Calculated properties

Within DFT-PBEsol, Mg<sub>3</sub>Sn<sub>2</sub>Se<sub>5</sub> (magnesium tin selenide) (space group R-3m, #166) is found to have a computed smallest direct gap of 0.599 eV.